Computed values

| Crystal | Space group | System | Method | Remark | Debye temperature (elastic) [K] | expt. |
|---|---|---|---|---|---|---|
| B2 CuSc | - | - | PBE | - | 359.6 | - |
| WZ InP | - | - | PW91 | - | 290.5 | InP (cubic, F-43m): Debye temperature = 420 K (300 K) |
| In2AsP | P21/m | - | PET-MAD-S 1.6 (machine-learned potential) | - | 256.2 | - |
| monoclinic In<sub>4</sub>N<sub>2</sub>PSb | Cm | - | PET-OMat-S (machine-learned potential) | - | 235.3 | - |
| Si-XII | - | - | PW91 | doubtful | 614.6 | Si (diamond, Fd-3m): Debye temperature = 636 K (calorimetric, low-temperature limit) |
| hexagonal Zn<sub>2</sub>In<sub>2</sub>O<sub>5</sub> | P6<sub>3</sub>/mmc | - | PBE | - | 377.1 | - |
| GeSnO4 | Cmmm | - | PW91 | - | 592.8 | - |
| Pd3Fe | Pm-3m | on the lattice of Co3Fe | PBEsol | - | 556.2 | - |
| face-centered cubic Ni | - | - | PBE | - | 492.1 | Debye temperature = 450 K (calorimetric, low-temperature limit) |
| orthorhombic YBi<sub>2</sub> | Cmce | - | SevenNet-0 (machine-learned potential) | - | 127.7 | - |
| tetragonal CuAl<sub>3</sub> | P4/mmm | - | MACE-MPA-0 (machine-learned potential) | - | 352.8 | - |
| PbBi2SnO6 | R3 | - | LDA | - | 180.0 | - |
| NaAgH2O2 | Pma2 | - | PBEsol | - | 271.3 | - |
| rhombohedral CdZn<sub>3</sub>S<sub>2</sub>Se<sub>2</sub> | R3m | - | PBEsol | - | 271.5 | - |
| trigonal Ga<sub>2</sub>AlP<sub>2</sub>Sb | P3m1 | - | r²SCAN | - | 383.5 | - |
| L12 NiPt3 | Pm-3m | - | rev-vdW-DF2 | - | 297.5 | - |